DFT results

Q: What does PBEsol, quasi-harmonic to first order give for rhombohedral C7Ge2Nb6Zr3 (R-3m, rhombohedral)?
A: The PBEsol coefficient of linear thermal expansion (CLTE) at 300 K, averaged over the three axes is 6.1 10⁻⁶/K, the average αL (PBEsol, 300–1000 K) is 7.1 10⁻⁶/K and the PBEsol thermal pressure coefficient at 300 K is 4.21 MPa/K.

Q: What does PBEsol, quasi-harmonic to first order give for tetragonal Bi2HgPb5 (I4/mmm, tetragonal)?
A: The PBEsol coefficient of linear thermal expansion (CLTE) at 300 K, averaged over the three axes is 28.6 10⁻⁶/K, the GGA-PBEsol mean Grüneisen coefficient at 300 K is 2.96 and the PBEsol thermal pressure coefficient at 300 K is 4.18 MPa/K.

Task: estimate the PBEsol, quasi-harmonic to first order result for PrPdZn4 (P-6m2).
Answer: PBEsol coefficient of linear thermal expansion (CLTE) at 300 K, averaged over the three axes 16.7 10⁻⁶/K, average αL (PBEsol, 300–1000 K) 17.2 10⁻⁶/K, GGA-PBEsol mean Grüneisen coefficient at 300 K 2.07 and PBEsol thermal pressure coefficient at 300 K 4.87 MPa/K

Q: What does PBEsol, quasi-harmonic to first order give for TmMgZn2 (Fm-3m)?
A: The PBEsol coefficient of linear thermal expansion (CLTE) at 300 K, averaged over the three axes is 15.7 10⁻⁶/K, the average αL (PBEsol, 300–1000 K) is 16.3 10⁻⁶/K, the GGA-PBEsol mean Grüneisen coefficient at 300 K is 1.49 and the PBEsol thermal pressure coefficient at 300 K is 3.20 MPa/K.